Simulation summary

hybrid DFT (HSE06) run on Mg5In(10-10) [R32], 9.5 Å film finished: computed E_gap = 0.00 eV
N12 run on ZnCoTe2O6 [P21/c] finished: computed E_gap = 0.31 eV
rSCAN run on Zr3MoVRuSi3 [Pm] finished: computed E_gap = 0.00 eV
DFT (LDA) run on Li2AlGaSe4 [P-42m] finished: computed E_gap = 1.34 eV
mTASK run on In4GaAs2Sb3 [Imm2] finished: computed E_gap = 0.18 eV
DFT-PBEsol run on TaNbC2 [P4/mmm] finished: computed E_gap = 0.00 eV
GW (G0W0 from PBEsol) run on NaLiTe(010) [Pnma], 9.1 Å film finished: computed E_gap = 3.68 eV
B3PW91 run on Ba2Sr2N2FBr [P2/m] finished: computed E_gap = 2.68 eV
hybrid DFT (HSE06) run on Mg2ScPd2(10-10) [P-3m1], 11.7 Å film finished: computed E_gap = 0.00 eV
hybrid DFT (HSE06) run on WPt2 [Immm], (010) surface, 5.9 Å film finished: computed E_gap = 0.00 eV
DFT-PBEsol run on Rb2PbO3 [Pnma], (110) surface, 7.9 Å film finished: computed E_gap = 1.64 eV
vdW-DF run on AgAl(100) [P4/mmm], 4.3 Å film finished: computed E_gap = 0.00 eV
DD-RSH-CAM run on In2Ga3P4As [Imm2] finished: computed E_gap = 1.65 eV
optPBE-vdW run on KBrF6(11-20) [R-3m], 3.8 Å film finished: computed E_gap = 4.13 eV
B1WC run on Ba2CaNBi [P4/mmm] finished: computed E_gap = 0.36 eV
optB88-vdW run on WRu3(100) [I4/mmm], 3.8 Å film finished: computed E_gap = 0.00 eV
hybrid DFT (HSE06) run on MgCN2 [I-42d] finished: computed E_gap = 5.43 eV
hybrid DFT (HSE06) run on V5Mo4Rh(110) [P4/mmm], 4.3 Å film finished: computed E_gap = 0.00 eV
HSEsol run on Ti8Si2CN3 [Cm] finished: computed E_gap = 0.00 eV
optB86b-vdW run on WTiSiGe3 [C2], (100) surface, 10.5 Å film finished: computed E_gap = 0.00 eV
DFT (r2SCAN) run on Pt4In [I4/m] finished: computed E_gap = 0.00 eV
DFT-PBEsol run on Hf2Zr3C5(100) [C2/m], 9.5 Å film finished: computed E_gap = 0.00 eV
DFT (LDA) run on YIrSi3 [I4mm], (100) surface, 4.2 Å film finished: computed E_gap = 0.00 eV
DFT (LDA) run on IrRh3(110) [Pmmm], 4.4 Å film finished: computed E_gap = 0.00 eV
DFT (LDA) run on TaV2Ru [F-43m] finished: computed E_gap = 0.00 eV
hybrid DFT (HSE06) run on Ba4InO(001) [I41/a], 9.0 Å film finished: computed E_gap = 0.00 eV
DFT (r2SCAN) run on Ti2NbC2N [I4mm] finished: computed E_gap = 0.00 eV
HISS run on La5FeAg2 [Pbam], (010) surface, 12.2 Å film finished: computed E_gap = 0.00 eV
PBEsol+DMFT run on CaLa2RhO6 [R-3] finished: computed E_gap = 0.30 eV
DFT-PBEsol run on SnGeBi2Se5 [Cm] (remark: doubtful: the gap is so narrow that the bands may be crossed or inverted) finished: computed E_gap = 0.10 eV
r2SCAN+D3(BJ) run on Sc2CF2 [P-3m1], sheet, 1 layer finished: computed E_gap = 1.29 eV
PBEsol+SOC run on IrCo [I41/amd] finished: computed E_gap = 0.00 eV